Computed values

We ran LDA on trigonal Zr₂Sn₃S₇Se₃ (P3m1, no. 156) and found that its hole mass (harmonic mean over directions) is 0.347 m_e.
We ran r2SCAN+rVV10 on trigonal Sn₂TiS₃Se₃ (P3m1, no. 156) and found that its hole mass (harmonic mean over directions) is 0.228 m_e, its shear modulus (Hill average) is 22.04 GPa, its Young's modulus (Hill average) is 54.80 GPa, its elastic constant C11 is 128.6 GPa and its elastic constant C12 is 32.66 GPa.
When Ca2LaNbO6 (C2/m) is calculated with AM05, the hole mass (harmonic mean over directions) is 2.113 m_e.
When monoclinic ScAgS₂ (C2, no. 5) is calculated with mBJ, the hole mass (harmonic mean over directions) is 0.722 m_e.
We ran PBEsol on rhombohedral LiYOSe (R3m, no. 160) (remark: doubtful) and found that its hole mass (harmonic mean over directions) is 0.511 m_e.
We ran PBEsol on BaCaTi2O6 (R3) and found that its hole mass (harmonic mean over directions) is 2.093 m_e, its shear modulus (Hill average) is 57.35 GPa, its Young's modulus (Hill average) is 149.9 GPa, its highest zone-centre vibration of the computed cell is 712.3 cm⁻¹, its energy of mixing from CaTiO3 and BaTiO3 in the R-3 structure is 5.803 meV/atom and its Poisson's ratio (Hill average) is 0.307.
We ran PBEsol on tetragonal Zn₃Se₂Te (I4̄m2, no. 119) and found that its hole mass (harmonic mean over directions) is 0.198 m_e, its shear modulus (Hill average) is 26.48 GPa, its Young's modulus (Hill average) is 69.16 GPa, its elastic constant C11 is 102.7 GPa and its elastic constant C12 is 28.59 GPa.
When Mg2HgZnSeTe3 (Cm) is calculated with PBEsol, the hole mass (harmonic mean over directions) is 0.172 m_e, the shear modulus (Hill average) is 14.69 GPa, the Young's modulus (Hill average) is 39.48 GPa, the highest zone-centre vibration of the computed cell is 288.5 cm⁻¹, the energy of mixing from Mg3ZnSeTe3 and Hg3ZnSeTe3 in the Cm structure is 20.08 meV/atom and the Poisson's ratio (Hill average) is 0.344.